compound & case & method & remark & segregation energy from the same defect in bulk NiSi (negative if bound) [eV] \\
\hline
diffusion of the pair of substitutional Ru and a vacancy on Ni sites along the (110) twin boundary in MnP-type NiSi & - & PBEsol & not checked against measurements & -0.52 \\
diffusion of the interstitial O along the coincidence interface of Pnma NiSi(010) with two sheets of graphene & matched at 4:21 surface cells, rotated by 12.6°, graphene strained by 2.4% and 1% & RPBE+D4 & the same calculation in r2SCAN missed its lab check; an idealized interface; some host atoms leave their sites in the lowest form & -3.79 \\